Crystal & Case & Theory & Remark & ²⁷Al isotropic hyperfine coupling constant [MHz] & b(²⁷Al) = (A∥ − A_iso)/2 [MHz] \\
\hline
w-aluminum nitride & C_N-Ge_Al complex, charge +1, spin 1/2, about Cs symmetry, nucleus: Al with 4 N at 1.88 to 1.93 Å, 4.81 Å from the atom with the most spin & HSE06 & the isotropic part lacks core polarization & 3.13 & 1.37 \\